## GeSi₂N₄ in Imma, #74, shear strain of +1.12% between the [010] and [001] directions
GGA-PBEsol results
lowest q = 0 optical phonon frequency ν_opt (minus sign if imaginary): 171.1 cm⁻¹
direction-averaged optical dielectric constant: 5.806
n_avg (long-wavelength limit, mean over directions): 2.409